Calculated properties

| formula | space group | system | theory | remark | result |
|---|---|---|---|---|---|
| hydrogen interstitial (H_i) in a-In-Ga-Zn-O with In:Ga:Zn = 4:2:3 | - | electron chemical potential at the CBM, 24 sampled sites that can bind excess electrons | r²SCAN | a learned potential made the glass | percentage of sites favoring the +1 charge state energetically 100 % |
| CsCl-type LiHg | Pm-3m | r2SCAN structure | r²SCAN + spin-orbit coupling + Boltzmann transport with a constant mean free path | not checked against measurements | orbital MR (B ⊥ I, Bλ = 100 T nm, three-axis average) 0.37 %; orbital MR (B ⊥ I, Bλ = 1000 T nm, three-axis average) 17 %; ordinary (orbital) longitudinal magnetoresistance averaged over three axes at a field–mean-free-path product of 100 T nm 0.095 %; ordinary (orbital) longitudinal magnetoresistance averaged over three axes at a field–mean-free-path product of 1000 T nm 4.6 % |